With r2SCAN meta-GGA, we obtain for AlPd3 [Pm-3m] an average DOS within approximately ±0.2 eV of the Fermi level of 0.754 states/eV per atom and a mean carrier speed at the Fermi energy of 3.669 10⁵ m/s. With evGW0@r2SCAN, we obtain for tetragonal bismuth oxide bromide a calculated Eg of 3.53 eV. As measured, it has a band gap of 2.87 eV.